Computed values

Calculations on a freestanding 1.17-nm-thick (001)-oriented thin film of tantalum arsenide (TaAs) (I4₁md, #109) (8 atomic layers thick, inequivalent surfaces, Ta termination on top) with DFT (r2SCAN) (remark: magnetic here, unlike the bulk, perhaps spuriously) yield a relaxed interlayer distance between layers 1 and 2 from the top of 0.746 Å, a relaxed interlayer distance between layers 2 and 3 from the top of 1.995 Å and a relaxed interlayer distance between layers 3 and 4 from the top of 0.986 Å.

With PBEsol ΔSCF on r2SCAN+rVV10 geometries, we obtain for a surface O atom (bonded to Al, and to Hf of the adsorbate; 2.1 Å above the adsorbate-free surface's top heavy atom) beside the adsorbed product of the step HfCl3* → HfCl2* + Cl* (earlier: HfCl4 dissociates at its bond to Cl) on clean α-Al₂O₃(0001) slab (surface coverage 0.73 nm⁻²) (remark: its lab check passed, but had no case like this; the product may have lower forms) an O 1s core ionization energy (relative to the vacuum level of the surface with no adsorbate, calibrated using one experimental peak) of 535.74 eV and a ΔBE(O 1s) vs. the substrate peak of 0.28 eV.